{"compound": "In2O (diindium monoxide)", "space_group": "Pa-3", "method": "DFT (r2SCAN)", "mean screening shift of the O 1s core level [eV]": -0.13}
{"compound": "TlYTe2", "space_group": "R-3m", "system": "temperature: 300", "method": "DFT (r2SCAN)", "lattice thermal conductivity along the most conductive direction at room temperature (BTE, r2SCAN) [W m⁻¹ K⁻¹]": 1.13, "isotropic average of the lattice thermal conductivity tensor at room temperature without isotopic disorder (phonon Boltzmann equation, r2SCAN meta-GGA) [W m⁻¹ K⁻¹]": 1.05, "four-phonon contribution to the total scattering rate of heat-carrying phonons at room temperature (BTE, r2SCAN) [%]": 19.6, "phonon mean free path at 50% cumulative lattice thermal conductivity at room temperature (BTE, r2SCAN) [nm]": 11.3, "phononic thermal conductivity κph parallel to the crystallographic a axis at room temperature from the BTE at the r2SCAN level [W m⁻¹ K⁻¹]": 1.13, "b-axis κl at room temperature obtained by solving the BTE with the r²SCAN functional [W m⁻¹ K⁻¹]": 1.13}